r2SCAN meta-GGA run on Ti2Pd2In in P4/mbm finished: theoretical density = 8.30 g/cc, formation energy with respect to competing phases = 7 meV/atom, E_coh per atom = 4.53 eV atom⁻¹, DOS at the Fermi level = 0.76 per eV per atom
r2SCAN meta-GGA run on rhombohedral PrZnPO finished: theoretical density = 5.79 g/cc, formation energy with respect to competing phases = -100 meV/atom
GGA-PBE run on B1 scandium phosphide finished: theoretical density = 3.36 g/cc, formation energy with respect to competing phases = -407 meV/atom, E_coh per atom = 5.32 eV atom⁻¹, DOS at the Fermi level = 0.13 per eV per atom [experiment: density = 3.365 g/cm³ (NaCl type, powder, x-ray density), cohesive energy = 1062 kJ/mol, or 5.503 eV per atom (heats of formation)]
r2SCAN meta-GGA run on La₃Ru in Pnma finished: theoretical density = 6.90 g/cc, formation energy with respect to competing phases = 25 meV/atom, E_coh per atom = 4.77 eV atom⁻¹, DOS at the Fermi level = 1.04 per eV per atom
GGA-PBEsol run on BiOF in P-43m finished: theoretical density = 8.98 g/cc [experiment: BiOF (zavaritskite, P4/nmm): density = 9.21 g/cm³ (from X-ray cell)]
r2SCAN+rVV10 run on Sr₂ThC₆ in I4/mmm finished: theoretical density = 5.21 g/cc, formation energy with respect to competing phases = 84 meV/atom, E_coh per atom = 6.43 eV atom⁻¹, DOS at the Fermi level = 0.22 per eV per atom
r2SCAN meta-GGA run on ReOs₃B₄ in P6̄m2 finished: theoretical density = 16.03 g/cc, formation energy with respect to competing phases = 20 meV/atom, E_coh per atom = 7.37 eV atom⁻¹, DOS at the Fermi level = 0.26 per eV per atom
r2SCAN meta-GGA run on Au2PbP2 in Cmcm finished: theoretical density = 10.41 g/cc, E_coh per atom = 3.45 eV atom⁻¹, DOS at the Fermi level = 0.345 per eV per atom
GGA-PBEsol run on dinickel phosphide in Pnma finished: theoretical density = 7.58 g/cc, DOS at the Fermi level = 0.71 per eV per atom [experiment: Ni2P (P-62m): density = 7.33 g/cm³ (300 K)]
r2SCAN+rVV10 run on K₃CuO₂ in I4/mmm finished: theoretical density = 2.84 g/cc, formation energy with respect to competing phases = 41 meV/atom, E_coh per atom = 3.28 eV atom⁻¹
r2SCAN meta-GGA run on PrFeSi₃ in I4mm finished: theoretical density = 5.61 g/cc, formation energy with respect to competing phases = 67 meV/atom, DOS at the Fermi level = 0.39 per eV per atom
r2SCAN+rVV10 run on BaCN2 in I4/mcm finished: theoretical density = 4.59 g/cc, formation energy with respect to competing phases = -435 meV/atom, E_coh per atom = 5.87 eV atom⁻¹ [experiment: BaCN2 (orthorhombic, Pn21a or Pnma): density = 3.11 g/cm³ (single crystal, X-ray density, X-ray diffraction)]